Calculated properties

Within r²SCAN+rVV10, the perovskite compound SrTiO3 ((111) epilayer with 0% biaxial strain, sp. gr. R3c, pseudocubic a ≤ b ≤ c) (remark: not checked against measurements; functionals disagree on whether it's polar; its symmetry isn't settled; omits the quantum motion that keeps real SrTiO3 non-polar) is found to have a site-averaged Ti polar displacement δa of 0.031 Å, a polar displacement parallel to b averaged over titanium sites of 0.034 Å and an average polar displacement of Ti along c of 0.034 Å.

In-doped, O-deficient anatase TiO2 (2 In_Ti + 1 V_O in 8 f.u.) (most stable arrangement identified, P1 cell fully relaxed at 0 GPa, ideal anatase axis convention with a ≤ b) was studied in LDA (remark: not checked against measurements; the anatase cell is probably only metastable; the anatase cell is partly reconstructed; an anion lies between two sites, so this means little; includes local shifts around the defects), where its site-averaged Ti polar displacement δa equals 0.044 Å, its polar displacement parallel to b averaged over titanium sites equals 0.001 Å, its average polar displacement of Ti along c equals 0.050 Å and its P_ion (formal charges) equals 6.2 μC/cm².

Within LDA, rutile TiO2 codoped with 1 Sr_Ti and 2 Ta_Ti per 8 f.u. (lowest in energy of the arrangements tried, relaxed to σij = 0, Cm space group, indexed on the ideal rutile cell with a ≤ b) (remark: not checked against measurements; undoped rutile TiO2 comes out much too soft; includes local shifts around the defects) is found to have a site-averaged Ti polar displacement δa of 0.041 Å, a polar displacement parallel to b averaged over titanium sites of 0.041 Å and an average polar displacement of Ti along c of 0.011 Å.

La/Al co-substituted Sr2TiO4 (Ruddlesden-Popper phase, 1 La replacing Sr and 1 Al replacing Ti in 4 f.u.) (lowest arrangement found, stress-free, space group Pmm2, the ideal Ruddlesden-Popper cell's axes a ≤ b) was studied in PBEsol (remark: not checked against measurements; includes local shifts around the defects), where its site-averaged Ti polar displacement δa equals 0.000 Å, its polar displacement parallel to b averaged over titanium sites equals 0.000 Å, its average polar displacement of Ti along c equals 0.007 Å and its P_ion (formal charges) equals 0.9 μC/cm².